{"compound": "CuAl2-type iron digermanide", "system": "(110) in-plane biaxial strain of +2.4%, no out-of-plane cell relaxation", "method": "SevenNet-0 (machine-learned potential)", "energy relative to the unstrained structure [meV per atom]": 9.734, "half-trace of the in-plane stress tensor (compression negative) [GPa]": 3.978}